Q: What does r²SCAN give for Ca3Ga3SbSi2O14 (space group P321)?
A: The square of the largest thickness-shear coupling factor k is 6.5 %, the highest e31,f under substrate clamping is 1.47 C/m² and the largest piezoelectric energy harvesting (PEH) figure of merit is 11.8 GPa.

Task: estimate the r²SCAN result for Sr2NbWN5 (space group Cmc21).
Answer: square of the largest thickness-shear coupling factor k 1.0 %, highest e31,f under substrate clamping 0.75 C/m² and largest piezoelectric energy harvesting (PEH) figure of merit 5.4 GPa

Task: estimate the r2SCAN+U and HSE06 result for melilite-type Sr2MnSi2O7.
Answer: square of the largest thickness-shear coupling factor k 0.3 %, highest e31,f under substrate clamping 0.15 C/m² and largest piezoelectric energy harvesting (PEH) figure of merit 0.4 GPa

Q: What does r²SCAN give for AlPO4 (space group I-4)?
A: The square of the largest thickness-shear coupling factor k is 4.1 %, the highest e31,f under substrate clamping is 0.33 C/m² and the largest piezoelectric energy harvesting (PEH) figure of merit is 3.3 GPa.